Simulation summary

Crystal & Space group & Case & Method & Remark & Result \\
\hline
rhombohedral Ba$_3$W$_2$O$_9$ (barium tungsten oxide) & R$\bar{3}$c & barium 3d5/2 core state & HSE06 & - & binding energy from the valence band top 773.48 eV \\
rhombohedral C$_2$O$_6$SrZn & R$\bar{3}$ & conduction electrons & r²SCAN + SOC & - & Seebeck coefficient at 900 K (doping 1e+18 per cm³) -640 μV/K; Seebeck coefficient at 900 K (doping 1e+19 per cm³) -442 μV/K; Seebeck coefficient at 900 K (doping 1e+20 per cm³) -249 μV/K; Seebeck coefficient at 900 K (doping 1e+21 per cm³) -89 μV/K \\
orthorhombic Sr-Sn compound Sr$_2$Sn & Pnma & T = 600 K & r2SCAN & - & cubic forces at classical thermal displacements percent of harmonic 27; four phonon percent of heat carrying phonons scattering 15; tunnelling percent of conductivity 27 \\
Fe-langasite Fe$_3$O$_{14}$SbSi$_2$Sr$_3$ & - & - & r²SCAN+U & - & rms displacement at 298 K (Si, c) 0.080 Å; rms displacement at 298 K (Si, perpendicular to c) 0.083 Å; rms displacement at 298 K (O, c) 0.105 Å; rms displacement at 298 K (O, perpendicular to c) 0.116 Å \\
Ti2Ni2GeSb & I-42d & - & r2SCAN & - & highest phonon frequency 294 cm-1; mean phonon frequency 195 cm-1; Debye temperature of the mean phonon frequency 374 K; widest phonon gap 0 cm-1; zero point energy 36.3 meV/atom; isochoric specific heat at 298 K 0.339 J/(g K) \\
trigonal Ba$_3$Ga$_3$O$_{14}$Si$_2$Ta & P321 & - & r2SCAN & signs depend on the cell's orientation & electrons' part of the Pockels coefficient (r11) 0.41 pm/V; electrons' part of the Pockels coefficient (r41) 0.00 pm/V \\
β-MnO2 & P42/mnm & - & r²SCAN+U & - & net moment 0.00 μB/atom \\
rhombohedral AgCrTe$_2$ (silver chromium telluride) & R3m & T = 300 K & r²SCAN+rVV10 & - & frequency below which heat is carried (50%) 17 cm-1; frequency below which heat is carried (90%) 109 cm-1 \\
Sr2YOsO6 & P21/c & - & r2SCAN & - & mean on site force constant (Sr) 97 N/m; mean on site force constant (Y) 268 N/m; mean on site force constant (Os) 640 N/m; mean on site force constant (O) 185 N/m \\
rhombohedral CaVO$_2$ (calcium vanadium oxide) & R$\bar{3}$m & T = 600 K & r²SCAN+U & - & lattice thermal conductivity (a) 14 W/(m K); lattice thermal conductivity (b) 14 W/(m K); lattice thermal conductivity (c) 12 W/(m K) \\
rhombohedral TlHoS$_2$ (thallium holmium sulfide) & R$\bar{3}$m & conduction electrons & r²SCAN + SOC & - & highest power factor over relaxation time (300 K) 15 ×10¹⁰ W/(m K² s); highest power factor over relaxation time (600 K) 40 ×10¹⁰ W/(m K² s); highest power factor over relaxation time (900 K) 69 ×10¹⁰ W/(m K² s) \\
GaAlP2 & I-42d & - & r2SCAN & - & highest polar longitudinal frequency 476 cm-1 \\
cristobalite-like GeSe2 & I-42d & - & r²SCAN+rVV10 & - & highest phonon frequency 318 cm-1; highest longitudinal phonon frequency at gamma 305 cm-1; mean phonon frequency 160 cm-1; Debye temperature of the mean phonon frequency 307 K; widest phonon gap 37 cm-1; zero point energy 29.8 meV/atom \\
kesterite Ag$_2$Se$_4$SiZn & - & - & r2SCAN & - & mean phonon frequency (Ag) 71 cm-1; mean phonon frequency (Zn) 140 cm-1; mean phonon frequency (Si) 354 cm-1; mean phonon frequency (Se) 153 cm-1 \\
RbVCl3 & P63/mmc & - & r²SCAN+U+rVV10 & - & highest phonon frequency 333 cm-1; highest longitudinal phonon frequency at gamma 328 cm-1; mean phonon frequency 158 cm-1; Debye temperature of the mean phonon frequency 304 K; widest phonon gap 0 cm-1; zero point energy 29.5 meV/atom \\
hexagonal Tb$_3$CuSnS$_7$ (terbium copper tin sulfide) & P6$_3$ & - & r2SCAN & - & rms displacement at 298 K (S, c) 0.102 Å; rms displacement at 298 K (S, perpendicular to c) 0.093 Å \\
MgAs2Se4 & R-3m & - & r²SCAN and r²SCAN+rVV10 & - & highest polar longitudinal frequency 310 cm-1 \\
Hf2V3Ni & R-3m & - & PBEsol + SOC & - & plasma energy 3.1 eV; root mean square Fermi speed 0.24 ×10⁶ m/s; coupling weighted logarithmic mean phonon energy 18 meV; coupling weighted root mean square phonon energy 21 meV; lambda times mean square phonon energy 250 meV²; phonon energy below which half of lambda lies 22 meV \\
TlAlF4 & C2/c & - & r2SCAN & - & strongest infrared line 649 cm-1; strongest infrared line's intensity 624 km/mol; total infrared intensity 2096 km/mol; highest polar longitudinal frequency 767 cm-1 \\
Ca3Al2N4 & C2/c & at 600 K & r2SCAN & - & frequency below which heat is carried in 100 nm grains (50%) 99 cm-1; frequency below which heat is carried in 100 nm grains (90%) 453 cm-1 \\
hexagonal CoOSeSr & P6$_3$mc & - & r²SCAN and HSE06 & - & electronic permittivity 4.82; ionic permittivity 4.18; refractive index 2.20; birefringence 0.187; reflectance below the gap 0.140; electronic polarisability 10.7 Å³ per formula unit \\
monoclinic NiTi$_2$O$_5$ (nickel titanium oxide) & C2/c & T = 600 K & r²SCAN+U & - & median free path (heat carriers) 15 nm; median speed (heat carriers) 3.9 km/s; median lifetime (heat carriers) 3.2 ps \\
orthorhombic Y-Ag-Al compound Y$_3$Ag$_2$Al$_9$ & Immm & - & r2SCAN & - & phonon energy below which half of the resistivity at 77 K lies 13 meV \\
MgMnO$_4$Si olivine & - & T = 300 K & r²SCAN+U & - & median speed (heat carriers along the best direction) 2.9 km/s; median lifetime (heat carriers along the best direction) 5.8 ps \\